Computed values

compound  case  method  remark  transition-state energy (relative to the separated reactants) [eV]  activation barrier (from the adsorbed state) [eV]
clean tungsten (110) surface  reaction [C4H7O]* + Mo(cht)(CO)3 → [C4H7O]Mo(cht)(CO)2* + CO (Mo(cht)(CO)3 = tricarbonyl(cycloheptatriene)molybdenum) at a full inhibitor layer of butanal (bound by butanal → C4H7O* + ½ H2; 4.0 per nm²), less one molecule per cell,, 1.48 nm² of surface per supercell  rev-vdW-DF2//r2SCAN+rVV10  not checked against measurements; a spectator ligand has slipped on or left its metal; an unconfirmed saddle  -0.59  1.95
clean ruthenium (0001) surface  reaction [C6H17N2Si]* + Ru(acac)3 → acac* + [C6H17N2Si]Ru(acac)2* (Ru(acac)3 = tris(acetylacetonato)ruthenium) at a full inhibitor layer of bis(dimethylamino)dimethylsilane (bound by SiMe2(NMe2)2 → SiC6H17N2* + ½ H2; 1.9 per nm²), 1.57 nm² of surface per supercell  rev-vdW-DF2//r2SCAN+rVV10  not checked against measurements; from a constrained structure, not a true saddle  2.55  3.50